Task: estimate the DFT-r2SCAN result for orthorhombic Ta2Ti3WRu6 (space group Immm, orthorhombic).
Answer: avg. distance from Ti to its 8 NNs 2.699 angstrom

Task: estimate the DFT-r2SCAN result for orthorhombic HfTi2Ru4Al (space group Pmmm, orthorhombic).
Answer: avg. distance from Ti to its 8 NNs 2.678 angstrom

Q: What does r2SCAN+rVV10 give for monoclinic ZrTiSn2Te8 (space group Cm, monoclinic)?
A: The avg. distance from Ti to its 8 NNs is 2.933 angstrom and the avg. distance from Zr to its 8 NNs is 3.008 angstrom.

Q: What does DFT-PBEsol give for Mg3Hf2TiPd6 (space group Cmmm)?
A: The avg. distance from Ti to its 8 NNs is 2.733 angstrom.

Task: estimate the DFT-r2SCAN result for orthorhombic Ti4VAl (space group Amm2, orthorhombic).
Answer: avg. distance from Ti to its 8 NNs 2.806 angstrom